We ran r²SCAN+rVV10 on the (010) surface of InAlN2 in Pmc21 and found that its E_vac − E_CBM (semilocal DFT) is 3.78 eV and its depth of the valence band maximum below the vacuum level in semilocal DFT is 5.55 eV.
We ran r2SCAN on NaSr2LuHfO6 in Cc and found that its heat of formation is -3.18 eV per atom.
We ran r2SCAN on lithium tin oxide (Li2SnO3) in C2/c and found that its bulk modulus K is 112 GPa.
We ran r²SCAN+rVV10 on Li3Cd6In3Te4Se8 in P-4 and found that its net magnetic moment μ is 0.00 μ_B/atom.
When ZnSc(PO4)(SO4) in I-4m2 is calculated with HSE06, the calculated Eg (direct) is 6.44 eV.
We ran r2SCAN on the (110) face of osmium rhodium germanide (OsRh31Ge16) in Pm and found that its r²SCAN adsorption energy of H2O is -0.55 eV, its r²SCAN adsorption energy of NH3 is -1.00 eV and its r2SCAN adsorption energy difference (H2O minus NH3) is 0.45 eV.
When the (116) surface of TiW2MnFe5Al3 in I-4m2 (no spin) is calculated with r2SCAN, the surface energy γ is 3.24 J m⁻².
We ran r2SCAN on magnesium tantalum nitride (Mg2TaN3) in C2/c and found that its modulus of rigidity is 79 GPa and its tensile modulus is 204 GPa.
When intermetallic Pd4Ag3Hg in R-3m is calculated with r2SCAN, the calculated density is 12.08 g/cm^3, the energy above the convex hull of competing phases is 36 meV atom⁻¹, the cohesive energy is 3.28 eV per atom and the DOS(EF) is 0.48 per eV per atom.
We ran r²SCAN+rVV10 on the (001) surface of TbSbTe in P4/nmm and found that its WF is 5.53 eV.
When Cs2LiPO4 in Pnma is calculated with r2SCAN, the surface energy weighted by Wulff facet area fractions is 0.23 J m⁻², the largest {hkl} Wulff area fraction is 54 %, the flatness of the equilibrium crystal shape is 2.06, the crystal elongation from the Wulff construction is 1.14, the equilibrium morphology sphericity is 0.77 and the E_f of a 5 nm nanoparticle is -2.404 eV per atom.
When Hf5SnN8 in C2/m is calculated with r2SCAN, the average volume per atom is 13.1 Å^3/atom.